| Compound | Symmetry | Functional | Energy separation ΔE to the next valence band [eV] |
|---|---|---|---|
| AgScHfS4 | Imma, No. 74 | r²SCAN | 0.03 |
| C8H18O12U | P-1, No. 2 | r2SCAN+rVV10 | 0.00 |
| Y3Ge6N11 | P4bm | r²SCAN | 0.00 |
| Rb2KHoF6 | Fm-3m, No. 225 | r²SCAN | 0.00 |
| RbKAu2F8 | I-4, No. 82 | r²SCAN | 0.00 |
| LaBiO3 | P21/m | r²SCAN | 0.02 |
| Ra2CrN3 | P-1, No. 2 | r²SCAN | 1.16 |
| FrK4F5 | C2/m, No. 12 | r²SCAN | 0.01 |
| Rb3Dy2BiTe6 | C2/m, No. 12 | r2SCAN+rVV10 | 0.00 |
| Cs2NaBiBr6 | P2_1/c, No. 14 | r2SCAN+rVV10 | 0.00 |
| hillite (Ca2Zn(PO4)2·2H2O) | - | r²SCAN | 0.27 |
| bismuth niobate | C2/c, No. 15 | r²SCAN | 0.24 |
| hexagonal neodymium orthophosphate | - | r²SCAN | 0.13 |
| MgSe2 | R-3m, No. 166 | r²SCAN | 0.37 |
| Cs2Na12S7 | P-3 | r²SCAN | 0.35 |
| Cs2NaTbF6 | Fm-3m, No. 225 | r²SCAN | 0.00 |